Q: What does LAK on r2SCAN geometries give for an O atom (bonded to 3 In and 1 Ga; 2.36 Å from the defect) at an O vacancy holding two H (charge 0; as two H on metals; the missing O was bonded to 2 In and 2 Ga; nearest metals In at 1.9 Å, Ga at 2.1 Å, In at 2.1 Å, Ga at 2.9 Å and Ga at 3.4 Å) in amorphous In-Ga oxide (In:Ga = 2:1) (remark: such values missed their lab check; a learned potential made the glass; includes a lasting rearrangement of the glass)?
A: The nuclear quadrupole coupling constant C_Q of ¹⁷O is -1.83 MHz.

Task: estimate the HSE06 on r2SCAN geometries result for an O atom (bonded to 1 Ga and 2 Zn at 1.81 to 1.96 Å) in non-crystalline Ga-Zn oxide of metal composition Ga:Zn = 2:1 (pristine structure from quench run 5) (remark: such values missed their lab check; a learned potential made the glass).
Answer: nuclear quadrupole coupling constant C_Q of ¹⁷O 5.24 MHz

Task: estimate the DFT-r2SCAN result for an O atom (bonded to 2 In and 1 Ga at 1.92 to 2.14 Å) in amorphous In-Ga-Zn-O (In:Ga:Zn = 3:2:1) (pristine structure from quench run 4) (remark: such values missed their lab check; a learned potential made the glass).
Answer: nuclear quadrupole coupling constant C_Q of ¹⁷O 4.31 MHz and quadrupolar asymmetry parameter η_Q 0.79

Q: What does HSE06 on r2SCAN geometries give for an O atom (bonded to 4 Ga at 1.85 to 2.18 Å) in amorphous Ga-Zn oxide (Ga:Zn = 5:1) (defect-free, quenched sample 4) (remark: such values missed their lab check; a learned potential made the glass)?
A: The nuclear quadrupole coupling constant C_Q of ¹⁷O is 4.25 MHz.

Task: estimate the DFT-r2SCAN result for an O atom (bonded to 2 Ga and 1 Zn at 1.82 to 1.94 Å) in non-crystalline Ga-Zn oxide of metal composition Ga:Zn = 1:1 (pristine structure from quench run 8) (remark: such values missed their lab check; a learned potential made the glass).
Answer: nuclear quadrupole coupling constant C_Q of ¹⁷O 5.54 MHz and quadrupolar asymmetry parameter η_Q 0.83

Task: estimate the DFT-r2SCAN result for an O atom (bonded to 1 In and 3 Zn at 1.92 to 2.13 Å) in amorphous In-Ga-Zn-O (In:Ga:Zn = 1:3:6) (pristine structure from quench run 5) (remark: such values missed their lab check; a learned potential made the glass).
Answer: nuclear quadrupole coupling constant C_Q of ¹⁷O -1.84 MHz and quadrupolar asymmetry parameter η_Q 0.72

Q: What does DFT-r2SCAN give for an O atom (bonded to 2 In and 1 Ga at 1.82 to 2.35 Å) in amorphous In-Ga oxide (In:Ga = 1:5) (defect-free, quenched sample 8) (remark: such values missed their lab check; a learned potential made the glass)?
A: The nuclear quadrupole coupling constant C_Q of ¹⁷O is 4.32 MHz and the quadrupolar asymmetry parameter η_Q is 0.52.

Task: estimate the DFT-r2SCAN result for an O atom (bonded to 2 In and 2 Zn; 2.92 Å from the defect) at interstitial H (charge +1; as a hydroxyl; nearest metals Zn at 2.5 Å, Zn at 2.6 Å, Zn at 2.6 Å, In at 2.6 Å and In at 2.8 Å) in non-crystalline In-Zn oxide of metal composition In:Zn = 1:1 (remark: such values missed their lab check; a learned potential made the glass).
Answer: nuclear quadrupole coupling constant C_Q of ¹⁷O -2.02 MHz and quadrupolar asymmetry parameter η_Q 0.18

Task: estimate the DFT-r2SCAN result for an O atom (bonded to 1 In and 3 Zn; 2.85 Å from the defect) at interstitial H (charge -1; as H on metal; nearest metals Zn at 1.7 Å, Zn at 1.7 Å, Zn at 1.7 Å, Zn at 3.3 Å and Zn at 3.4 Å) in amorphous In-Zn oxide (In:Zn = 1:5) (remark: such values missed their lab check; a learned potential made the glass; usually not the lowest form at this charge).
Answer: nuclear quadrupole coupling constant C_Q of ¹⁷O -1.19 MHz and quadrupolar asymmetry parameter η_Q 0.53

Task: estimate the HSE06 on r2SCAN geometries result for an O atom (bonded to 2 In and 1 Zn at 1.86 to 2.10 Å) in amorphous In-Ga-Zn-O (In:Ga:Zn = 1:1:4) (pristine structure from quench run 6) (remark: such values missed their lab check; a learned potential made the glass).
Answer: nuclear quadrupole coupling constant C_Q of ¹⁷O 5.51 MHz

Q: What does LAK on r2SCAN geometries give for an O atom (bonded to 3 Ga; 1.76 Å from the defect) at an O vacancy (charge +2; the missing O was bonded to 3 Ga; nearest metals Ga at 1.8 Å, Ga at 2.5 Å, Ga at 2.5 Å, Ga at 2.5 Å and Ga at 3.1 Å) in amorphous form of Ga₂O₃ (remark: such values missed their lab check; a learned potential made the glass; includes a lasting rearrangement of the glass)?
A: The nuclear quadrupole coupling constant C_Q of ¹⁷O is 5.82 MHz.

Task: estimate the DFT-r2SCAN result for an O atom (bonded to 2 In, 1 Ga and 1 Zn; to 1 In, 1 Ga and 1 Zn without the defect; 2.62 Å from the defect) at interstitial H (charge -1; as H on metal; nearest metals Zn at 1.9 Å, In at 1.9 Å, Zn at 2.1 Å, Zn at 2.2 Å and In at 3.4 Å) in amorphous In-Ga-Zn-O (In:Ga:Zn = 2:1:3) (remark: such values missed their lab check; a learned potential made the glass; usually not the lowest form at this charge; includes a lasting rearrangement of the glass).
Answer: nuclear quadrupole coupling constant C_Q of ¹⁷O 3.47 MHz and quadrupolar asymmetry parameter η_Q 0.53

Task: estimate the DFT-r2SCAN result for an O atom (bonded to 3 In and 1 Ga; to 2 In and 1 Ga without the defect; 2.97 Å from the defect) at an O vacancy holding two H (charge 0; as two H on metals; the missing O was bonded to 3 In and 1 Ga; nearest metals In at 1.9 Å, In at 2.1 Å, Ga at 2.4 Å, In at 2.5 Å and In at 3.9 Å) in amorphous In-Ga oxide (In:Ga = 1:1) (remark: such values missed their lab check; a learned potential made the glass).
Answer: nuclear quadrupole coupling constant C_Q of ¹⁷O -2.89 MHz and quadrupolar asymmetry parameter η_Q 0.47

Q: What does LAK on r2SCAN geometries give for an O atom (bonded to 4 Zn; 1.81 Å from the defect) at an O vacancy (charge +2; the missing O was bonded to 4 Zn; nearest metals Zn at 1.6 Å, Zn at 1.9 Å, Zn at 2.2 Å, Zn at 2.5 Å and Zn at 3.1 Å) in non-crystalline Ga-Zn oxide of metal composition Ga:Zn = 1:5 (remark: such values missed their lab check; a learned potential made the glass; includes a lasting rearrangement of the glass)?
A: The nuclear quadrupole coupling constant C_Q of ¹⁷O is 2.54 MHz.

Q: What does LAK on r2SCAN geometries give for an O atom (bonded to 3 In and 1 Zn; 3.73 Å from the defect) at an O vacancy with one H 3.5 Å away (charge -1; as H on metal; the missing O was bonded to 3 In and 1 Zn; the metals nearest to the vacant site are In at 1.9 Å, In at 2.2 Å, In at 2.2 Å, In at 2.4 Å and Zn at 2.9 Å) in amorphous In-Ga-Zn-O (In:Ga:Zn = 4:2:3) (remark: such values missed their lab check; a learned potential made the glass; it may ionize in a larger cell; metals trap two of the electrons, and in HSE06 such forms are almost never as stable as charge +1)?
A: The nuclear quadrupole coupling constant C_Q of ¹⁷O is -1.62 MHz.

Q: What does HSE06 on r2SCAN geometries give for an O atom (bonded to 2 In and 2 Zn at 2.08 to 2.16 Å) in amorphous In-Ga-Zn-O (In:Ga:Zn = 5:1:6) (pristine structure from quench run 7) (remark: such values missed their lab check; a learned potential made the glass)?
A: The nuclear quadrupole coupling constant C_Q of ¹⁷O is 2.83 MHz.